First-principles data

crystal & symmetry & system & theory & remark & mean distance to the closest neighbouring atom [Å] & film thickness (nucleus to nucleus) [Å] & smallest interatomic separation [Å] \\
\hline
Ba5Ca & P-62m & (10-10) surface, 6.4 Å film & DFT (r2SCAN) & doubtful: the cells may differ in a second way, such as a distortion that only some of them made, so their differences needn't come from the stated change & 4.293 & 4.610 & 4.288 \\
Nb₃Rh₇(100) & C2/m, #12 & 6.9 Å thick film & DFT (r2SCAN) & - & 2.573 & 5.171 & 2.535 \\
InAlS₂(010) & Ima2, #46 & 9.0 Å thick film & hybrid DFT (HSE06) & - & 2.325 & 7.450 & 2.166 \\
LaAgPb(112̄0) & P6₃mc, #186 & 9.7 Å thick film & DFT (r2SCAN) & - & 2.943 & 7.696 & 2.865 \\